gaseous Ru(SiH3)Cp(CO)2 by ωB97X-D3(BJ) → dipole moment 4.08 D
low-density amorphous InGaZnO<sub>4</sub> (4.75 g/cm³), O atom (bonded to 3 In; 2.66 Å from the defect) at an O vacancy holding one H (charge -1; as H on metal; the missing O was bonded to 3 In; nearest metals In at 1.6 Å, In at 1.9 Å, In at 2.1 Å, Zn at 3.0 Å and Zn at 3.3 Å) by HSE06 on r2SCAN geometries (remark: such values missed their lab check; a learned potential made the glass; it may ionize in a larger cell; metals trap two of the electrons, and in HSE06 such forms are almost never as stable as charge +1) → quadrupole coupling C_Q of ¹⁷O -3.15 MHz
amorphous In-Zn-O with In:Zn = 1:3, In atom (neighbours O at 2.11, 2.18, 2.19 and 2.27 Å; nearest metal Zn at 3.01 Å; 2.17 Å from the defect) with the most spin in its sphere at an O vacancy (charge +1; the missing O was bonded to 2 In and 1 Zn; nearest metals Zn at 1.8 Å, In at 2.2 Å, In at 2.3 Å, Zn at 3.2 Å and Zn at 3.3 Å) by r²SCAN (remark: not checked against measurements; a learned potential made the glass; it may ionize in a larger cell; this method's Ga and In couplings were 30 to 70% too small in two measured radicals; the isotropic part lacks core polarization; this form is never the stable one in HSE06) → isotropic ¹¹⁵In hyperfine coupling 3459 MHz, principal ¹¹⁵In hyperfine value (smallest in size) 3390 MHz, principal ¹¹⁵In hyperfine value (middle in size) 3395 MHz, principal ¹¹⁵In hyperfine value (largest in size) 3592 MHz
c-BN, Ti at an interstitial site by DD-RSH-CAM (remark: a lower state may be missing; less sure for a partly filled d or f shell; this method missed its lab check) → transition level above valence band (+4/+3) 0.99 eV, transition level below conduction band (+4/+3) 5.55 eV, transition level above valence band (+3/+2) 2.15 eV, transition level below conduction band (+3/+2) 4.39 eV, transition level above valence band (+2/+1) 3.36 eV, transition level below conduction band (+2/+1) 3.18 eV